First-principles data

We ran DFT-r2SCAN on B11 AgTi (P4/nmm) and found that its intrinsic resistivity at 300 K is 10.9 μΩ-cm.